First-principles data

[r2SCAN] tetragonal Ca3AlO4F (I4/mcm), at the lattice parameters of Sr3AlO4F: mean distance to the closest neighbouring atom = 2.114 Å, mean radius of the first coordination shell around the calcium site = 2.670 Å
[r²SCAN+rVV10] Sn2PtSe6 (P-31m), +1.5% biaxial strain in the (0001) plane, other dimensions held: mean distance to the closest neighbouring atom = 2.570 Å, minimum first-shell distance around Pt = 2.525 Å, distance from Pt to its farthest first-shell neighbor = 2.525 Å
[r2SCAN] rhombohedral Y2IrNi3 (R-3m), at the lattice parameters of Sc2IrNi3: mean distance to the closest neighbouring atom = 2.578 Å, mean distance between the yttrium site and the 16 closest atoms = 2.928 Å
[r2SCAN] L12 TaRh3, +6.75% shear deformation between [110] and [001]: mean distance to the closest neighbouring atom = 2.667 Å, minimum first-shell distance around Ta = 2.667 Å, distance from Ta to its farthest first-shell neighbor = 2.798 Å
[PBEsol] TiRuRhGe (F-43m), on the lattice of MnRuRhGe: mean distance to the closest neighbouring atom = 2.581 Å, mean distance between the titanium site and the 8 closest atoms = 2.581 Å
[r2SCAN] rhombohedral Ba2IrCu (R3m), (0001)-plane biaxial strain: +1.5%, cell clamped out of plane: mean distance to the closest neighbouring atom = 2.913 Å, minimum first-shell distance around Cu = 2.572 Å, distance from Cu to its farthest first-shell neighbor = 2.572 Å
[r2SCAN] cubic In4Au4BiSb3 (P-43m), at the lattice parameters of In4Ni4BiSb3: mean distance to the closest neighbouring atom = 2.696 Å, mean distance between the gold site and the 8 closest atoms = 2.712 Å
[r2SCAN] orthorhombic NiCuAl (Cmcm), (010)-plane biaxial strain: +2.4%, cell clamped out of plane: mean distance to the closest neighbouring atom = 2.500 Å, minimum first-shell distance around Ni = 2.489 Å, distance from Ni to its farthest first-shell neighbor = 3.140 Å
[HSE06] cubic Au3VSe4 (P-43m), (110)-plane biaxial strain: +1.5%, cell clamped out of plane: mean distance to the closest neighbouring atom = 2.454 Å, minimum first-shell distance around Se = 2.383 Å, distance from Se to its farthest first-shell neighbor = 2.577 Å
[r2SCAN] tetragonal hafnium silicate (I4_1/a), at the lattice parameters of TiSiO4: mean distance to the closest neighbouring atom = 1.690 Å, mean distance between the hafnium site and the 8 closest atoms = 2.124 Å
[HSE06] Cu2NiSiO4 (P2/m), +1.6% uniaxial strain along [001], other dimensions held: mean distance to the closest neighbouring atom = 1.845 Å, minimum first-shell distance around Cu = 1.876 Å, distance from Cu to its farthest first-shell neighbor = 1.890 Å
[r2SCAN] V4GaGe (P4/mmm), +2% biaxial strain in the (001) plane, other dimensions held: mean distance to the closest neighbouring atom = 2.618 Å, minimum first-shell distance around V = 2.591 Å, distance from V to its farthest first-shell neighbor = 3.216 Å
[r2SCAN] tetragonal Al3P2Sb (I-4m2), ε = +2% along [001], all other strain components zero: mean distance to the closest neighbouring atom = 2.456 Å, minimum first-shell distance around Al = 2.421 Å, distance from Al to its farthest first-shell neighbor = 2.624 Å
[r2SCAN] tetragonal NiCo2GeSi2 (P4mm), at the lattice parameters of RuCo2GeSi2: mean distance to the closest neighbouring atom = 2.434 Å, mean distance between the nickel site and the 14 closest atoms = 2.676 Å
[r2SCAN] tetragonal TiTaWAg (P4mm), at the lattice parameters of TiTaWRu: mean distance to the closest neighbouring atom = 2.689 Å, mean distance between the silver site and the 8 closest atoms = 2.805 Å
[PBEsol] orthorhombic V2Fe (Cmcm), at the lattice parameters of Ti2Fe: mean distance to the closest neighbouring atom = 2.570 Å, mean radius of the first coordination shell around the vanadium site = 2.765 Å
[HSE06] rhombohedral MgCd4S5 (R3m), (11-20)-plane biaxial strain: -3.6%, cell clamped out of plane: mean distance to the closest neighbouring atom = 2.457 Å, minimum first-shell distance around Cd = 2.481 Å, distance from Cd to its farthest first-shell neighbor = 2.491 Å
[r²SCAN+rVV10] rhombohedral SnCd4Se4Te (R3m), at the lattice parameters of SnGe4Se4Te: mean distance to the closest neighbouring atom = 2.878 Å, mean distance between the cadmium site and the 6 closest atoms = 2.885 Å
[r2SCAN] tetragonal AuLi4 (I4/mmm), at the lattice parameters of AuMg4: mean distance to the closest neighbouring atom = 2.867 Å, mean radius of the first coordination shell around the lithium site = 3.203 Å
[r2SCAN] Li2SnGeSe3S (Cm), +1.6% biaxial strain in the (100) plane, other dimensions held: mean distance to the closest neighbouring atom = 2.418 Å, minimum first-shell distance around Ge = 2.260 Å, distance from Ge to its farthest first-shell neighbor = 2.383 Å
[PBEsol] TaCu2In (Fm-3m), on the lattice of TaOs2In: mean distance to the closest neighbouring atom = 2.748 Å, mean distance between the copper site and the 8 closest atoms = 2.748 Å
[r2SCAN] orthorhombic W4Mo (Fmmm), ε = +2.4% along [010], all other strain components zero: mean distance to the closest neighbouring atom = 2.739 Å, minimum first-shell distance around Mo = 2.738 Å, distance from Mo to its farthest first-shell neighbor = 2.786 Å
[HSE06+D3] monoclinic TeI3 (Cm), at the lattice parameters of TeBr3: mean distance to the closest neighbouring atom = 2.829 Å, mean radius of the first coordination shell around the iodine site = 2.892 Å
[r2SCAN] cubic La3CaAu (Pm-3m), at the lattice parameters of Sr3CaAu: mean distance to the closest neighbouring atom = 3.328 Å, mean distance between the lanthanum site and the 2 closest atoms = 3.073 Å